First-principles data

Q: What does DFT (r2SCAN) give for SrBr2·H2O (space group Pnma)?
A: The energy offset between the first and second valence bands is 0.00 eV.

Task: estimate the DFT (r2SCAN) result for BaTa(BF4)F6 (space group P2/c).
Answer: calculated VBM–CBM gap 6.66 eV

Task: estimate the DFT (r2SCAN) result for LaMnFeC2 (space group I-4m2).
Answer: dNN(Fe–C) 1.98 Å, dNN(Mn–C) 1.98 Å and dNN(La–C) 2.95 Å

Q: What does DFT (r2SCAN) give for VPd14Ga (space group P4/mmm)?
A: The V magnetic moment is 1.59 μ_B.

Q: What does DFT (r2SCAN) give for Ti2RuGa2 (space group P4/mbm)?
A: The shear modulus is 99.3 GPa, the modulus of elasticity is 247 GPa, the Poisson's coefficient ν is 0.24, the ρ is 7.42 g/cm^3, the bulk modulus of elasticity is 159 GPa and the universal anisotropic index is 0.52.

Task: estimate the hybrid DFT (HSE06) result for LiYbBi (space group Pnma).
Answer: calculated VBM–CBM gap 0.40 eV

Task: estimate the r²SCAN+rVV10 shifted to the HSE06 gap result for CeBiBr6 (space group C2/m).
Answer: refractive index extrapolated to infinite wavelength 1.90, electronic part of the relative permittivity (εel) 3.60, real refractive index (589 nm) 1.94, double refraction at long wavelengths 0.061, birefringence Δn at 589 nm 0.068 and Abbe coefficient 34

Task: estimate the DFT (r2SCAN) result for Mn2RuSn (space group I-4m2).
Answer: spin polarization at EF -76 %

Q: What does DFT (r2SCAN) give for Pd2Ag4Au3 (space group C2/m)?
A: The N_4d(EF) of Pd in states/(eV·Pd atom) is 0.28, the N_4d(EF) of Ag in states/(eV·Ag atom) is 0.044 and the N_5d(EF) of Au in states/(eV·Au atom) is 0.074.

Q: What does DFT (r2SCAN) give for CsBr2F11 (space group I4/mcm)?
A: The convex hull distance ΔE_hull is 15 meV atom⁻¹, the cohesive energy (E_coh) is 2.25 eV atom⁻¹ and the ρ is 2.77 g/cm^3.

Q: What does DFT (r2SCAN) give for Mg2Ir3Ge (space group R-3m)?
A: The σ_abs/V for a small spherical nanoparticle in water at λ = 400–700 nm is 15 μm²/μm³ and the σ_abs/V for a small spherical nanoparticle in water at λ = 700–1350 nm is 4.4 μm²/μm³.

Q: What does r²SCAN+U give for CrSi4O10 (space group P-1)?
A: The electron effective mass for density of states calculations is 18 mₑ, the electron effective density of states (Nc) at 300 K is 1.9e+21 per cm³, the energy offset of the next same-spin conduction band is 0.02 eV, the energy of the opposite-spin conduction band minimum above the CBM is 1.18 eV, the mh is 39 mₑ and the valence band DOS mass is 9.9 mₑ.